First-principles data

## Ta5Au in Cmmm
LDA (VWN) results
density of states within about 0.2 eV of the Fermi energy: 0.898 states/eV per atom

## NiBaO₂ in Cmcm, strained +3.6% in shear between [001] and [010]
PET-OMat-S (machine-learned potential) results
remark: without LO-TO splitting
highest optical phonon frequency at Γ: 540 1/cm

## CuCNSe in R3m, rhombohedral, on the lattice of CuCNS
HSE06+BSE results
589 nm refractive index with excitonic contributions included: 2.541

## VGeSb in I4mm, tetragonal
DFT (r2SCAN) results
remark: without LO-TO splitting
highest optical phonon frequency at Γ: 231 1/cm

## Sr$_{2}$Br$_{3}$Cl in P$\bar{4}$m2, tetragonal
HSE06+BSE results
589 nm refractive index with excitonic contributions included: 1.980

## BaPdTe in F$\bar{4}$3m, cubic
PET-OMat-S (machine-learned potential) results
remark: without LO-TO splitting
highest optical phonon frequency at Γ: 116 1/cm

## CuAu in P6/mmm, hexagonal
hybrid DFT (HSE06) results
density of states within about 0.2 eV of the Fermi energy: 0.254 states/eV per atom

## Ir2ZnGe in P4/mmm
SevenNet-0 (machine-learned potential) results
formation energy: -0.2 eV atom⁻¹

## Cd6SnO8 in Fm-3m
DFT (r2SCAN) results
directionally averaged hole effective mass (harmonic mean): 0.814 m_0

## Ba$_{2}$PtCuSb$_{2}$ in P$\bar{6}$m2, hexagonal
DFT (PBEsol) results
bulk modulus B$_{0}$: 58 GPa

## CoPt3Al4 in R3, at 4.5 GPa
DFT (r2SCAN) results
remark: without LO-TO splitting
highest optical phonon frequency at Γ: 387 1/cm

## Pb2ZnSe2Te in P-3m1
r²SCAN-L results
remark: doubtful: the gap is so narrow that the bands may be crossed or inverted
computed min. direct gap: 0.762 eV

## Zn2ScIn3O8 in R-3m
hybrid DFT (HSE06) results
volume per atom: 13 Å3/atom

## BiRhI6 in C2
DFT-LDA results
directionally averaged hole effective mass (harmonic mean): 1.027 m_0

## In$_{3}$Al$_{2}$GaSb$_{6}$ in P31m, trigonal, +1.5% biaxial strain in the (0001) plane
DFT (r2SCAN) results
volume per atom: 33 Å3/atom

## MgSrRh$_{4}$ in F$\bar{4}$3m, cubic
optB88-vdW results
computed band gap: 0.0 eV